* trigonal In$_{5}$Ga$_{3}$As$_{8}$ in P3m1, neutral point defect $\mathrm{As_{Ga}}$, 32-atom cell: r2SCAN calculated gap between the highest occupied and lowest unoccupied levels 0.000 eV
* monoclinic Mo$_{4}$Cr$_{2}$S$_{4}$AsSe$_{7}$ in Pm, close pair: rVV10 (remark: doubtful) calculated gap between the highest occupied and lowest unoccupied levels 0.000 eV
* tetragonal HgSnAs$_{2}$ in I$\bar{4}$2d, neutral point defect $\mathrm{Hg_{As}}$, 32-atom cell: HSE06 calculated gap between the highest occupied and lowest unoccupied levels 0.000 eV
* MgCd7SSe7 in P3m1, Al substituting for Cd (site 6 of 7), 1 in 21: HSE06 calculated gap between the highest occupied and lowest unoccupied levels 0.000 eV
* Cu5Si10Ge2P13 in Cm, far pair: PBEsol+D3(BJ) calculated gap between the highest occupied and lowest unoccupied levels 0.043 eV
* orthorhombic magnesium aluminum oxide (MgAl$_{2}$O$_{4}$) in Cmcm, point defect $\mathrm{Ni_{Mg}}$, 1 in 6: PBEsol calculated gap between the highest occupied and lowest unoccupied levels 0.989 eV
* SnGe2Si5 in P-42m, Bi substituting for Sn, 1 in 4: AM05 calculated gap between the highest occupied and lowest unoccupied levels 0.000 eV
* chalcopyrite magnesium silicon diphosphide, point defect $\mathrm{Ir_{Mg}}$, 1 in 10: HSE06 calculated gap between the highest occupied and lowest unoccupied levels 0.497 eV, total magnetic moment per cell 1 μB, largest on-site spin moment 0.461 μB
* triclinic InGa$_{3}$PSb$_{3}$ in P1: PBEsol calculated gap between the highest occupied and lowest unoccupied levels 0.000 eV
* YAgHfS4 in Imma, Ta substituting for Hf, 12.5% Ta: HSE06 calculated gap between the highest occupied and lowest unoccupied levels 0.778 eV, total magnetic moment per cell 1 μB, largest on-site spin moment 0.523 μB
* Hg3ZnTe4 in R3m, In substituting for Zn, 1 in 4: HSE06 calculated gap between the highest occupied and lowest unoccupied levels 0.000 eV
* orthorhombic Na$_{2}$HgBr$_{4}$ in Cmmm, neutral point defect $\mathrm{Hg_{Na}}$, 28-atom cell: DD-r2SCANH calculated gap between the highest occupied and lowest unoccupied levels 1.941 eV, total magnetic moment per cell 1 μB, largest on-site spin moment 0.500 μB
* monoclinic Sr$_{2}$H$_{3}$B$_{5}$O$_{11}$ in C2, neutral point defect $\mathrm{B_{i}}$, 42-atom cell: DSH calculated gap between the highest occupied and lowest unoccupied levels 4.747 eV, total magnetic moment per cell 1 μB, largest on-site spin moment 0.313 μB
* C40 chromium disilicide in P6$_{2}$22, point defect $\mathrm{Bi_{Si}}$, 1 in 18: r2SCAN+rVV10 (remark: doubtful: the k-points may have missed a band edge, or a crossing of bands) calculated gap between the highest occupied and lowest unoccupied levels 0.021 eV
* monoclinic WMo$_{3}$S$_{2}$Te$_{6}$ in Cm, neutral point defect $\mathrm{Mo_{Te}}$ (site 2 of 6), 24-atom cell: HSE06 calculated gap between the highest occupied and lowest unoccupied levels 0.060 eV
* orthorhombic InGa$_{3}$P$_{3}$Sb in Pmm2, point defect $\mathrm{Ge_{Sb}}$, 1 in 4: r2SCAN+D3(BJ)+SOC calculated gap between the highest occupied and lowest unoccupied levels 0.000 eV
* tetragonal CaPdBN in P4/nmm, point defect $\mathrm{Sr_{Ca}}$, 1 in 16: r2SCAN calculated gap between the highest occupied and lowest unoccupied levels 0.000 eV
* TaAs2 in C2/m, neutral As vacancy (8-fold site), 36-atom cell: r2SCAN+D3(BJ) calculated gap between the highest occupied and lowest unoccupied levels 0.000 eV
* GaAlAsSb in P3m1, neutral As-on-Sb antisite, 36-atom cell: PBEsol calculated gap between the highest occupied and lowest unoccupied levels 0.000 eV
* monoclinic In$_{3}$AlAs$_{2}$Sb$_{2}$ in Cm, point defect $\mathrm{Si_{Sb}}$ (site 1 of 4), 1 in 8: rev-vdW-DF2 calculated gap between the highest occupied and lowest unoccupied levels 0.000 eV
* orthorhombic CdZn$_{3}$Se$_{2}$Te$_{2}$ in Pmm2, neutral point defect $\mathrm{V_{Cd}}$, 32-atom cell: TASK (remark: doubtful: the k-points may have missed a band edge, or a crossing of bands) calculated gap between the highest occupied and lowest unoccupied levels 0.466 eV
* TaNb5AsP5 in P1, Pb substituting for As, 1 in 4: r2SCAN calculated gap between the highest occupied and lowest unoccupied levels 0.000 eV
* orthorhombic In$_{7}$N$_{2}$PAs$_{4}$ in Imm2, neutral point defect $\mathrm{V_{In}}$ (site 5 of 7), 28-atom cell: HSE06 calculated gap between the highest occupied and lowest unoccupied levels 0.000 eV
* trigonal WSnS$_{4}$ in P$\bar{3}$m1, point defect $\mathrm{P_{S}}$ (site 3 of 4), 1 in 24: r2SCAN+D3(BJ) calculated gap between the highest occupied and lowest unoccupied levels 0.000 eV